Computed values

We ran r2SCAN+U on monoclinic PtNi2Li3O6 [C2/m] and found that its theoretical E_g^SOC is 0.00 eV.
We ran r2SCAN on orthorhombic Ti3MgN [Cmcm] and found that its 450 nm reflectance is 48 %, its 550 nm reflectance is 53 %, its 633 nm reflectance is 55 % and its 650 nm reflectance is 56 %.
When Mg4Rh5In [P4/mmm] is calculated with r2SCAN, the 4d-projected electron count per Rh site in the occupied bands is 8.8, the DOS-weighted average of E − E_F over occupied Rh 4d states is -1.80 eV, the 5s-projected electron count per In site in the occupied bands is 1.0, the DOS-weighted average of E − E_F over occupied In 5s states is -6.39 eV, the 5p-projected electron count per In site in the occupied bands is 2.1 and the DOS-weighted average of E − E_F over occupied In 5p states is -3.63 eV.
When YbCdTiSbO7 [Imma] is calculated with r2SCAN, the cell volume per atom is 12.0 Å³/atom.
We ran r2SCAN on orthorhombic Ga6Co5Fe [Immm] and found that its 3d-projected electron count per Fe site in the occupied bands is 7.0, its DOS-weighted average of E − E_F over occupied Fe 3d states is -1.83 eV, its 3d-projected electron count per Co site in the occupied bands is 8.0, its DOS-weighted average of E − E_F over occupied Co 3d states is -1.86 eV, its 4s-projected electron count per Ga site in the occupied bands is 1.0 and its DOS-weighted average of E − E_F over occupied Ga 4s states is -7.78 eV.
When tetragonal Sn2ZnLu [P4/nmm] is calculated with r2SCAN, the interband ε_2 at 0.5 eV is 83, the interband ε_2 at 0.75 eV is 34, the interband ε_2 at 1 eV is 21, the interband ε_2 at 1.25 eV is 16, the interband ε_2 at 1.5 eV is 18 and the interband ε_2 at 2 eV is 26.
When rhombohedral CuEuO2 [R-3m] is calculated with r2SCAN+U, the size of the O NMR quadrupolar coupling C_Q is 3.15 MHz and the highest O NQR frequency is 0.944 MHz.
We ran r2SCAN+U on Nb2MoO6 [C2/m] and found that its hole effective mass at 34° from the c* axis is 3.2 m_0, its m_h* along b is 3.5 m_0 and its m_h* at 21° from [10−1] is 9.0 m_0.